{"formula": "manganese nickel gold arsenide Mn2NiAuAs2", "sg": "No. 115", "xc": "r²SCAN", "maximum local magnetic moment [μ_B]": 4.03, "volume magnetization μ0M [T]": 1.02, "modulus of the electron spin polarization P(EF) [%]": 87, "energy by which FM order is favored over the best competing order [meV per magnetic atom]": 58.4}
{"formula": "KTiTaO5", "sg": "P21/m", "xc": "r²SCAN", "theoretical density [g/cm3]": 4.75, "energy relative to competing phases [meV atom⁻¹]": 70, "E_coh per atom [eV atom⁻¹]": 6.47}
{"formula": "lithium tin silicide Li9Sn2Si", "sg": "No. 156", "xc": "r²SCAN", "average volume per atom [Å³ per atom]": 16.6}
{"formula": "EuBO3 (europium(III) borate)", "sg": "No. 167", "xc": "r²SCAN", "magnetization M [μB/atom]": 1.20}
{"formula": "Na3SbS4 (sodium tetrathioantimonate)", "sg": "No. 121", "xc": "r2SCAN+rVV10", "K0 [GPa]": 25}
{"formula": "potassium silicide K4Si5", "sg": "No. 79", "xc": "HSE", "calculated Eg (direct) [eV]": 1.62}
{"formula": "CO2Cl2", "sg": "No. 12", "xc": "r2SCAN+D4", "magnetization M [μB/atom]": 0.00}
{"formula": "scandium hafnium oxide Sc2Hf5O13", "sg": "No. 1", "xc": "r²SCAN", "average volume per atom [Å³ per atom]": 11.3}
{"formula": "LiMn3O6", "sg": "Cm", "xc": "r2SCAN+U", "maximum local magnetic moment [μ_B]": 3.29, "volume magnetization μ0M [T]": 1.21, "energy by which FM order is favored over the best competing order [meV per magnetic atom]": 2}
{"formula": "V2O5 (divanadium pentoxide)", "sg": "No. 8", "case": "spin polarization neglected", "expt.": "V2O5 (Pmmn): formation enthalpy -373 kcal/mol (298 K)", "xc": "r²SCAN", "formation enthalpy [eV atom⁻¹]": -2.37}
{"formula": "MgSeO4", "sg": "Cmcm", "xc": "r²SCAN", "theoretical density [g/cm3]": 3.83, "energy relative to competing phases [meV atom⁻¹]": -70, "E_coh per atom [eV atom⁻¹]": 4.17}
{"formula": "hafnium zirconium oxide HfZrO", "sg": "No. 156", "xc": "r²SCAN", "theoretical density [g/cm3]": 10.12, "energy relative to competing phases [meV atom⁻¹]": 73, "density of states at the Fermi energy [per eV per atom]": 0.25}
{"formula": "GeSi2O6", "sg": "No. 24", "xc": "HSE", "calculated Eg (direct) [eV]": 6.71}
{"formula": "rubidium manganese fluoride Rb3Mn2F9", "sg": "No. 166", "xc": "r2SCAN+U+rVV10", "theoretical density [g/cm3]": 4.32, "energy relative to competing phases [meV atom⁻¹]": 57, "density of states at the Fermi energy [per eV per atom]": 0.06}
{"formula": "kieserite-type MnSeO4·H2O", "xc": "r2SCAN+U+rVV10", "average volume per atom [Å³ per atom]": 11.2}
{"formula": "cesium lead cobalt oxide CsPb2CoO6", "sg": "No. 162", "xc": "r2SCAN+rVV10", "K0 [GPa]": 60}